First-principles data

Q: What does r²SCAN, for the best-conducting or the mean polarisation give for cubic Sc<sub>2</sub>C<sub>3</sub> (I-43d) (remark: above a zero of ε1 at 1.22 eV that is too damped to count)?
A: The energy of the lowest plasmon for the best-conducting or the mean polarisation is 12.19 eV.

Q: What does r²SCAN+rVV10, for the best-conducting or the mean polarisation give for cubic In<sub>6</sub>HfS<sub>8</sub> (Fm-3m)?
A: The energy of the lowest plasmon for the best-conducting or the mean polarisation is 1.69 eV.

Task: estimate the r²SCAN, for the best-conducting or the mean polarisation result for orthorhombic K<sub>6</sub>AlAs<sub>2</sub> (Ibam) (wavelength: 555, thickness: 200) (remark: above a zero of ε1 at 1.29 eV that is too damped to count).
Answer: energy of the lowest plasmon for the best-conducting or the mean polarisation 7.37 eV

Q: What does r²SCAN, for the best-conducting or the mean polarisation give for rhombohedral Na<sub>2</sub>Mg<sub>2</sub>Zn<sub>15</sub> (R-3m)?
A: The energy of the lowest plasmon for the best-conducting or the mean polarisation is 11.64 eV.